Simulation summary

| Compound | Space group | Case | Theory | Remark | Polycrystalline transverse sound velocity [km/s] | Debye temperature from elastic constants [K] |
|---|---|---|---|---|---|---|
| CaAuZn | Pnma | - | PBEsol | - | 1.588 | 194.4 |
| Rb₂Zn₂AsP | P6̄m2 | 1/1 SL | PBEsol | - | 2.451 | 270.3 |
| BSiGeAs | I212121 | 1 + 1 superlattice | PET-MAD-S 1.6 (machine-learned potential) | - | 3.883 | 496.9 |
| MgIrRuCoC | Pmmm | 1/1 SL | PBEsol | - | 3.641 | 524.0 |
| SrCaGe₂N₂ | P4mm | 1/1 SL | PBEsol | - | 3.064 | 395.2 |
| Cr₃Mo₃Ge₂ | R32 | 1/1 SL | PBEsol | - | 3.728 | 522.6 |
| LiBS₂ | I4̄2d | - | PBEsol | - | 3.993 | 543.8 |
| Ir₂SnGe | P6̄m2 | 1/1 SL | SOGGA | - | 2.056 | 265.7 |
| LaAlTeSe | Pm | 1/1 SL | PBEsol | - | 2.365 | 262.4 |
| W₆SnPb | Pm3̄ | 1/1 SL | AM05 | - | 2.461 | 322.0 |
| CaMgSbH | P6̄m2 | - | PBEsol | - | 2.266 | 277.8 |
| SnPbSb₂O₄ICl | Amm2 | 1/1 SL | PBEsol | doubtful: it relaxed to a cell whose proportions differ from the given one's by over 8% | 1.856 | 226.6 |
| Zr2CoNiGe2 | Pmc21 | 1 + 1 superlattice | PBEsol | - | 3.324 | 445.6 |
| ZrSnSe₂S₂ | C2 | 1/1 SL | PBEsol | - | 1.199 | 129.2 |
| YBiO4 | C2/c | - | PBEsol | - | 2.774 | 392.4 |
| Rh₂PtTi₂Al₂ | R3m | 1/1 SL | PBEsol | - | 3.274 | 437.7 |
| MnCrB₄ | P6/mmm | 2/2 SL | LDA | doubtful | 5.760 | 987.0 |
| AuCuCoSn | Pmmm | - | PBEsol | - | 2.021 | 277.3 |
| MnGaB | C2/m | - | PBEsol | - | 4.038 | 614.9 |
| Nb₅RuSiGe | Pmm2 | 1/1 SL | PBEsol | - | 3.518 | 465.4 |
| MnCuCo₄Sn₂ | P4/mmm | 1/1 SL | PBEsol | - | 2.715 | 388.8 |
| Y2InGaC2O2 | P3m1 | 1 + 1 superlattice | PBEsol | - | 3.627 | 493.6 |